DFT results

formula  space group  functional  remark  magnetization M [Bohr magnetons per atom]
tetragonal ULi<sub>4</sub>O<sub>5</sub>  I4/m  r²SCAN  -  0.00
ScHgH  P4/nmm  PBEsol  -  0.00
triclinic RDP (RbH<sub>2</sub>PO<sub>4</sub>)  P1  HSE06  -  0.00
trigonal Ba<sub>2</sub>H<sub>3</sub>Cl  P-3m1  r2SCAN+rVV10  -  0.00
rhombohedral Hf<sub>2</sub>TeI<sub>2</sub>  R-3m  r2SCAN+rVV10  -  0.00
full-Heusler SnTiNi<sub>2</sub>  -  r²SCAN  -  0.00
PtO  P42/mmc  PBE  -  0.00
orthorhombic STO (SrTiO<sub>3</sub>)  Ima2  r²SCAN  -  0.00
hexagonal Ru<sub>3</sub>Fe  P6<sub>3</sub>/mmc  r²SCAN  the magnetic order is undecided  0.25
orthorhombic indium titanate (In<sub>2</sub>TiO<sub>5</sub>)  Imm2  PBE  -  0.00
NaSnTeI  Pmm2  r2SCAN+rVV10  -  0.00
cubic Li<sub>4</sub>H  Pm-3m  r²SCAN  -  0.00